Simulation summary

According to RPBE on rescaled rev-vdW-DF2 geometries, Mo substituting for one Al atom at a depth of 2.8 Å in Al-terminated RuAl(100) (remark: the same calculation in rev-vdW-DF2 missed its lab check on pure metals) has a Mo_Al defect formation energy with chemical potentials from solid Mo and solid Al of 0.83 eV and a segregation energy relative to the equivalent site 5.8 Å below the surface (negative if this site is favored) of 0.25 eV.
At the RPBE on rescaled rev-vdW-DF2 geometries level, one nickel atom incorporated on the silicon sublattice in the outermost plane of the silicon-terminated (111) face of NiSi2 (Ni shifts off the site during geometry optimization) (remark: the same calculation in rev-vdW-DF2 missed its lab check on pure metals) shows a substitutional formation energy referenced to ferromagnetic solid Ni and to solid Si of 0.45 eV and a segregation energy relative to the equivalent site 4.6 Å below the surface (negative if this site is favored) of 0.86 eV.
At the BEEF-vdW on rescaled rev-vdW-DF2 geometries level, the NiAl(110) slab with one P atom substituted at the Ni site 2.1 Å below its Al/Ni-terminated surface (remark: the same calculation in rev-vdW-DF2 missed its lab check on pure metals) shows a substitution energy of P for Ni (P referenced to gas-phase PH3 minus 3/2 H2, Ni to ferromagnetic bulk Ni) of 1.51 eV and a segregation energy relative to the equivalent site 4.2 Å below the surface (negative if this site is favored) of -0.56 eV.
According to BEEF-vdW on rescaled rev-vdW-DF2 geometries, Ti substituting for one Si atom at a depth of 1.5 Å in Si-terminated IrSi(011) (axis convention b < a < c) (remark: the same calculation in rev-vdW-DF2 missed its lab check on pure metals; a whole plane shifted sideways, so it may depend on the slab's size) has a Ti_Si defect formation energy with chemical potentials from solid Ti and solid Si of 0.44 eV.
At the BEEF-vdW on rescaled rev-vdW-DF2 geometries level, O substituting for one Sc atom at a depth of 4.8 Å in Sc-terminated ScSi(010) (axes c < a < b, O relaxes off the site) (remark: the same calculation in rev-vdW-DF2 missed its lab check on pure metals) shows an O-for-Sc substitutional energy with μ(O) = E(H2O, gas) − E(H2, gas) and μ(Sc) = E(solid Sc) per atom of 2.37 eV.
According to RPBE on rescaled rev-vdW-DF2 geometries, B in place of one Mo atom 2.3 Å below the stepped Mo(321) surface (B relaxes off the site) (remark: the same calculation in rev-vdW-DF2 missed its lab check on pure metals) has a substitution energy of B for Mo (B referenced to gas-phase BH3 minus 3/2 H2, Mo to solid Mo) of 0.07 eV and a segregation energy relative to the equivalent site 4.0 Å below the surface (negative if this site is favored) of -1.08 eV.
According to BEEF-vdW on rescaled rev-vdW-DF2 geometries, the Al3Sc(111) slab with one I atom substituted at the Sc site 0.2 Å below its Al/Sc-terminated surface (I shifts off the site during geometry optimization) (remark: the same calculation in rev-vdW-DF2 missed its lab check on pure metals) has a substitution energy ΔE_sub (I source: HI gas minus 0.5 H2, Sc sink: solid Sc) of 0.65 eV and a segregation energy relative to the equivalent site 4.9 Å below the surface (negative if this site is favored) of -4.86 eV.
At the RPBE on rescaled rev-vdW-DF2 geometries level, one P atom filling a monovacancy 4.1 Å beneath the Cu(111) surface (remark: the same calculation in rev-vdW-DF2 missed its lab check on pure metals) shows a substitution energy of P for Cu (P referenced to gas-phase PH3 minus 3/2 H2, Cu to solid Cu) of 0.33 eV.